Calculated properties

tetragonal FeTaMoO<sub>6</sub> in P4<sub>2</sub>nm, tetragonal
functional: DFT-HSE06
ε<sub>inf</sub>: 5.93
refractive index n: 2.43
Δn: 0.019
sub-gap reflectivity R: 0.174
α<sub>el</sub>: 15.2 Å³ per formula unit